DFT results

Compound  Space group  System  Theory  Remark  Result
β-TiBr3  P6_3/mcm  at 2 gigapascals  MS-PBEl  -  calculated VBM–CBM gap 0.00 eV
NaAlSe2 (sodium aluminum selenide)  C2  -  MACE-MPA-0 (machine-learned potential)  -  frequency of the lowest Γ-point optical mode (negative values denote imaginary frequencies) 49.62 cm-1
Hf2Ir2BiSb  P-4m2  -  WC  doubtful: it includes the strain energy of another functional's geometry  excess enthalpy over a mechanical mixture of F-43m HfIrSb and F-43m HfIrBi 3.320 meV/atom
PtAlPb  F-43m  -  HSE  -  E_f -0.49 eV per atom
Ti-V-Bi compound Ti2VBi  P4/mmm  -  WC  -  density of states within about 0.4 eV of the Fermi energy 0.973 states/eV per atom
Ga2AlN2P  Imm2  +0.5% biaxial strain in the (100) plane  HSE  -  longest Ga–neighbour distance in the first coordination sphere 2.021 Å; ε_zz (z normal to the (100) plane) -0.258 %
Sc2InGaN4 (scandium indium gallium nitride)  R3m  under uniaxial strain of +1.6% in the [0001] direction  AM05  -  calculated VBM–CBM gap 0.82 eV
TaCrMn  Imma  -  PET-OMat-S (machine-learned potential)  -  bulk modulus B 222 GPa